Computed values

Crystal, Symmetry, Theory, Remark, Magnetization M [μB per atom]
Ca2CdAs2, "Cm, monoclinic", r²SCAN, -, 0.0
chalcopyrite ZnSiAs2, -, r2SCAN+rVV10, -, 0.0
TiMnFe4, F-43m, r²SCAN, -, 1.9
Mg2ZnO3, P-3m1, r²SCAN, -, 0.0
GdVO4, "I4_1/amd, tetragonal", r²SCAN, -, 0.0
Ba2ZnGe2O7, P-421m, r²SCAN, -, 0.0
CdBeS2, "Pna2_1, orthorhombic", r²SCAN, -, 0.0
Ca3Hg, "Pnma, orthorhombic", r²SCAN, the magnetic order is undecided, 0.0